Calculated properties

bare Ru(0001), band of the C-H stretch of CH3 bonded to N (the highest in wavenumber of 7 such; 2 modes per cell) at the reacting site after the step Ta(NMe2)5 → Ta(NMe2)4* + NMe2*, 1.0 nm² cell by rev-vdW-DF2 (remark: such values missed their lab check in r2SCAN+rVV10; the product may have lower forms) → intensity-weighted mean harmonic frequency 3096 cm⁻¹
wurtzite AlN, zirconium–hydrogen defect pair (Zr_Al–Hᵢ), charge 0, Cs symmetry, local vibrational mode: the 2nd highest of 3 by RPBE at r2SCAN's lattice → vibrational frequency in the harmonic approximation 1432 cm⁻¹
clean Cu(111), band of the bend of CH bonded to two C and Ru (mixed with the C-C stretch of CH bonded to two C and Ru; the highest in wavenumber of 6 such; 2 modes per cell) at the reacting site after the step RuCp2 → Ru(C5H5)* + C5H5*, supercell cross-section 0.9 nm² by rev-vdW-DF2 (remark: such values missed their lab check in r2SCAN+rVV10; the product may have lower forms) → intensity-weighted mean harmonic frequency 1388 cm⁻¹
amorphous SiO2 with 4.1 OH per nm², band of the symmetric C-H stretch of CH2 bonded to C and N (2 modes per cell) at the reacting site before the step O-H* + (O)2Hf(NEtMe)2* → (O)3Hf(NEtMe)* + HNEtMe (earlier: Hf(NEtMe)4 binds at O-H and loses NEtMe as HNEtMe, then the grafted group loses NEtMe as HNEtMe to another O-H), 1.5 nm² cell by PBEsol (remark: such values missed their lab check in r2SCAN+rVV10; one small patch, and a learned potential made the glass) → intensity-weighted mean harmonic frequency 2883 cm⁻¹
a-InGaZnO₄ surface at a coverage of 6.9 OH/nm², band of the Ga-F stretch of F bonded to Ga and W (mixed with the Zn-O stretch of OH bonded to two Zn; one mode per cell) at the reacting site before the step O-H* + O-WF5* → (O)2WF4* + HF (earlier: WF6 binds at O-H and loses F as HF), supercell cross-section 1.2 nm² by r2SCAN+rVV10 (remark: such values missed their lab check in r2SCAN+rVV10; one small patch, and a learned potential made the glass; less sure, as it couples to atoms that were held) → vibrational frequency in the harmonic approximation 470 cm⁻¹, harmonic frequency of the deuterated isotopologue (D replacing H) 471 cm⁻¹
pristine Si(001)(2×1), band of the symmetric B-H stretch of BH2 bonded to Si and Sn (one mode per cell) at the reacting site after the step BH3(g) → BH2* + H* (at the two atoms of one dimer (bare Si and bare Sn)), supercell cross-section 2.4 nm² by r2SCAN+rVV10 (remark: the product may have lower forms) → vibrational frequency in the harmonic approximation 2495 cm⁻¹, anharmonic frequency (Morse estimate) 2392 cm⁻¹, harmonic frequency of the deuterated isotopologue (D replacing H) 1800 cm⁻¹
2H-MoS₂ (No. 194), nitrogen–rhenium defect pair (N_S–Re_Mo), 2H polytype, at the measured lattice, charge 0, Cs symmetry, local vibrational mode: the 3rd highest of 4 by r2SCAN → vibrational frequency in the harmonic approximation 546 cm⁻¹, localised-mode wavenumber in the harmonic approximation for ¹⁵N rather than ¹⁴N on the defect's N site 529 cm⁻¹
clean Ir(111), band of the skeletal bend at C bonded to three C and Ru (mixed with the C-C stretch of CH2 bonded to two C; skeletal bend at CH bonded to two C and Ru; the lower in wavenumber of 2 such; one mode per cell) at the reacting site after the step Ru(EtCp)2 → C14H17Ru* + H* (Ru(EtCp)2 dissociates at a C-H bond of an ethyl's CH3), supercell cross-section 1.0 nm² by rev-vdW-DF2 (remark: such values missed their lab check in r2SCAN+rVV10; the product may have lower forms) → vibrational frequency in the harmonic approximation 589 cm⁻¹
clean Mo(110), band of the twist of CH2 bonded to C and three Mo (mixed with the antisymmetric deformation of CH3 bonded to C; rock of CH3 bonded to C; one mode per cell) at the reacting site after the step ZnEt2 → ZnEt* + Et*, supercell cross-section 1.1 nm² by rev-vdW-DF2 (remark: such values missed their lab check in r2SCAN+rVV10; the product may have lower forms) → vibrational frequency in the harmonic approximation 1130 cm⁻¹
β-Si₃N₄(0001) (NH₂: 6.0 nm⁻², NH: 6.0 nm⁻²), band of the N-H stretch of weakly hydrogen-bonded NH bonded to two Si (one mode per cell) at the reacting site after the step N-HfCl3* + N2H4 → N-HfCl2(NHNH2)* + HCl (earlier: HfCl4 binds at N-H and loses Cl as HCl), supercell cross-section 1.5 nm² by r2SCAN+rVV10 (remark: such values missed their lab check in r2SCAN+rVV10; the product may have lower forms) → vibrational frequency in the harmonic approximation 3430 cm⁻¹, harmonic frequency of the deuterated isotopologue (D replacing H) 2506 cm⁻¹
4H-SiC (No. 186), beryllium–phosphorus defect pair (Be_Si–P_Si), 4H polytype, charge 0, C1 symmetry, local vibrational mode: the 2nd highest of 3, mainly a stretch of C-Be, in a phonon gap by r2SCAN (remark: its lab check passed, but had no case like this) → vibrational frequency in the harmonic approximation 690 cm⁻¹, harmonic frequency with ¹³C replacing one ¹²C atom 1.84 Å from the defect's Be 679 cm⁻¹
wurtzite GaN, nitrogen–nitrogen defect pair (Nᵢ–Nᵢ), charge +1, C1 symmetry, local vibrational mode: the 5th highest of 7, in a phonon gap by r2SCAN (remark: its lab check passed, but had no case like this) → vibrational frequency in the harmonic approximation 504 cm⁻¹, harmonic vibrational wavenumber after double ¹⁴N → ¹⁵N substitution of the defect's two N atoms 502 cm⁻¹, harmonic frequency with ¹⁵N substituted for ¹⁴N at an N site 1.40 Å from the defect N atom 494 cm⁻¹
GaSb-I, vacancy–hydrogen defect pair (V_Sb–Hᵢ), charge +2, C3v symmetry, local vibrational mode: the 2nd highest of 2, a bend or wag of H across its bond to Ga, 2-fold degenerate by PBEsol at r2SCAN's lattice → ω_harm (64-site cell, 1 k-point) 438 cm⁻¹
hydroxylated m-HfO₂(-111) surface (OH coverage: 2.3 nm⁻² terminal, 2.3 nm⁻² bridging), band of the O-H stretch of hydrogen-bonded OH bonded to two Hf (one mode per cell) at the reacting site before the step O-H* + GaEt3 → O-GaEt2* + C2H6, supercell cross-section 1.3 nm² by r2SCAN+rVV10 (remark: such values missed their lab check in r2SCAN+rVV10) → vibrational frequency in the harmonic approximation 3112 cm⁻¹, harmonic frequency of the deuterated isotopologue (D replacing H) 2270 cm⁻¹
hydroxylated α-Al2O3(0001), with 15.3 bridging OH per nm², band of the antisymmetric Si-C stretch of CH3 bonded to Si (mixed with the Al-O stretch of OH bonded to two Al; rock of CH3 bonded to Si; 2 modes per cell) at the reacting site after the step O-H* + SiMe3(NMe2) → O-SiMe3* + HNMe2, 1.4 nm² cell by r2SCAN+rVV10 (remark: such values missed their lab check in r2SCAN+rVV10; the product may have lower forms) → intensity-weighted mean harmonic frequency 659 cm⁻¹
alpha-quartz GeO₂, fluorine–silicon defect pair (F_O–Si_Ge), charge +1, C1 symmetry, local vibrational mode: the 7th highest of 9, in a phonon gap by r2SCAN (remark: its lab check passed, but had no case like this) → vibrational frequency in the harmonic approximation 409 cm⁻¹, ω_harm (defect ²⁸Si → ³⁰Si) 407 cm⁻¹
zinc-blende InP (No. 216), phosphorus–selenium defect pair (P_In–Se_P), charge +1, C3v symmetry, local vibrational mode: the 3rd highest of 5, mostly of atoms other than the defect's P, 2-fold degenerate, in a phonon gap by PBEsol at r2SCAN's lattice (remark: its lab check passed, but had no case like this) → ω_harm (64-site cell, 1 k-point) 273 cm⁻¹
hexagonal La₂O₃ (No. 164), aluminum–fluorine defect pair (Al_La–F_O), charge +1, at a 6-fold site of O, Cs symmetry, local vibrational mode: the highest of 4, mainly a stretch of O-Al by r2SCAN (remark: its lab check passed, but had no case like this) → vibrational frequency in the harmonic approximation 672 cm⁻¹, ω_harm (70-site cell, 1 k-point) 675 cm⁻¹, harmonic wavenumber after ¹⁶O → ¹⁸O isotopic substitution of one oxygen atom 1.80 Å from the defect's aluminum 666 cm⁻¹
bare W(110), band of the bend of CH bonded to two C and W (mixed with the C-C stretch of CH bonded to two C and W; the 7th highest in wavenumber of 7 such; 3 modes per cell) at the reacting site after the step aniline → NHPh* + H* (aniline dissociates at a bond to H), 1.1 nm² cell by rev-vdW-DF2 (remark: such values missed their lab check in r2SCAN+rVV10; the product may have lower forms) → intensity-weighted mean harmonic frequency 696 cm⁻¹
sphalerite ZnTe, aluminum–hydrogen defect pair (Al_Zn–Hᵢ), charge 0, C3v symmetry, local vibrational mode: the highest of 3, mainly a stretch of Al-H by HSE06 at r2SCAN's lattice → ω_harm (64-site cell, 1 k-point) 1757 cm⁻¹
Si₀.₅Ge₀.₅(100)-(2×1) at 1 ML H coverage (one H on each dimer atom), band of the wag of CH2 bonded to C and N (3 modes per cell) at the reacting site after the step Si-H* + Hf(NEtMe)4 → Si-Hf(NEtMe)3* + HNEtMe, supercell cross-section 1.2 nm² by r2SCAN+rVV10 (remark: one random arrangement of the alloy; the product may have lower forms) → intensity-weighted mean harmonic frequency 1362 cm⁻¹
zinc-blende AlAs, silicon–silicon defect pair (Si_Al–Si_Al), charge 0, Cs symmetry, local vibrational mode: the highest of 6 found about its light atoms by HSE06 at r2SCAN's lattice (remark: the defect has a further local mode, which wasn't calculated; may lie within the host's longitudinal optical band) → ω_harm (64-site cell, 1 k-point) 416 cm⁻¹
fluorite CaF₂, yttrium–hydrogen defect pair (Y_Ca–Hᵢ), charge 0, C4v symmetry, local vibrational mode: the 3rd highest of 3, mostly of atoms other than the defect's H by r2SCAN (remark: may lie within the host's longitudinal optical band) → vibrational frequency in the harmonic approximation 454 cm⁻¹
clean Rh(111), band of the symmetric Rh-C stretch of CH3 bonded to two Rh (one mode per cell) at the reacting site before the step Me* + H* → CH4 (earlier: CH4 dissociates at a bond to H), supercell cross-section 1.0 nm² by r2SCAN+rVV10 (remark: such values missed their lab check in r2SCAN+rVV10) → vibrational frequency in the harmonic approximation 432 cm⁻¹, harmonic frequency of the deuterated isotopologue (D replacing H) 407 cm⁻¹